Calculated properties

[DFT-HSE06] SrCuSeF (P4/nmm), H_i: trap level Et − Ev (+1/0) = 1.05 eV, donor ionization energy (+1/0) = 1.44 eV, acceptor ionization energy (0/-1) = 1.19 eV, trap depth Ec − Et (0/-1) = 1.29 eV
[r2SCAN+rVV10 with HSE06 band edges] C10H8N6Se2Zn (Cmce), S_N, 8f (0, 0.1, 0.86): trap level Et − Ev (+1/0) = 1.51 eV, donor ionization energy (+1/0) = 1.52 eV
[r2SCAN with HSE06 band edges] Ba(ClO3)2·H2O (C2/c), N on O's site, site 8f at 0.12 0.36 0.12: trap level Et − Ev (+1/0) = 1.26 eV, donor ionization energy (+1/0) = 5.84 eV, acceptor ionization energy (0/-1) = 2.90 eV, trap depth Ec − Et (0/-1) = 4.20 eV
[DFT-HSE06] hexagonal gallium(III) nitride, (P_N + P_N) complex: trap level Et − Ev (+2/0) = 0.84 eV, trap depth Ec − Et (+2/0) = 2.36 eV
[DFT-HSE06] monoclinic gallia, (Ca_Ga + Ga_i) complex: trap level Et − Ev (+2/0) = 3.99 eV, trap depth Ec − Et (+2/0) = 0.19 eV
[DFT-r2SCAN] diamond cubic elemental silicon (Fd-3m), (B_Si + In_Si) complex: acceptor ionization energy (0/-1) = 0.10 eV, trap level Et − Ev (-1/-2) = 0.45 eV
[r2SCAN with HSE06 band edges] Ca4Nb2O9 (P21/c), Ca_Nb, Wyckoff position 4e at (0.33, 0.51, 0.16): trap level Et − Ev (+3/+2) = 1.36 eV, trap depth Ec − Et (+3/+2) = 3.59 eV, trap level Et − Ev (-1/-3) = 2.15 eV, trap depth Ec − Et (-1/-3) = 2.80 eV
[DFT-HSE06] orthorhombic BWO (Pca21), N_O, position 4a, x/a = 0.23, y/b = 0.27, z/c = 0.85 (remark: further charges may be stable): trap level Et − Ev (+3/+2) = 0.42 eV, trap depth Ec − Et (+3/+2) = 2.93 eV, trap level Et − Ev (+2/-1) = 1.44 eV, trap depth Ec − Et (+2/-1) = 1.92 eV
[r2SCAN+rVV10 with HSE06 band edges] Sr2ZnP2 (Ibam), Li_Zn: acceptor ionization energy (0/-1) = 0.02 eV, trap depth Ec − Et (0/-1) = 1.38 eV
[DFT-HSE06] sulvanite copper niobium sulfide (P-43m), P_S (remark: further charges may be stable): acceptor ionization energy (0/-1) = 0.86 eV, trap depth Ec − Et (0/-1) = 1.77 eV
[DFT-HSE06] chalcopyrite cadmium tin diarsenide, C_As: acceptor ionization energy (0/-1) = 0.02 eV, trap depth Ec − Et (0/-1) = 0.26 eV
[r2SCAN with HSE06 band edges] ZnBe3Te4 (P-43m), Li_Be: acceptor ionization energy (0/-1) = 0.12 eV, trap depth Ec − Et (0/-1) = 2.59 eV
[DD-RSH-CAM] RhSbSe (P213), I_Se (remark: further charges may be stable): trap level Et − Ev (+1/0) = 0.96 eV, donor ionization energy (+1/0) = 0.05 eV
[DFT-HSE06] lead tetraborate (PbB4O7) (Pmn21), Bi_Pb (remark: further charges may be stable): trap level Et − Ev (+1/0) = 4.16 eV, donor ionization energy (+1/0) = 1.46 eV, acceptor ionization energy (0/-1) = 4.89 eV, trap depth Ec − Et (0/-1) = 0.74 eV
[r2SCAN with HSE06 band edges] CaGeSiO5 (C2/c), N_O, 8f (0.19, 0.43, 0.91): acceptor ionization energy (0/-1) = 2.38 eV, trap depth Ec − Et (0/-1) = 3.34 eV
[DD-RSH-CAM] MgZnSe2 (Cm), Al_Mg, position 2a, x/a = 0.25, y/b = 0, z/c = 0.74: trap level Et − Ev (+1/0) = 3.74 eV, donor ionization energy (+1/0) = 0.04 eV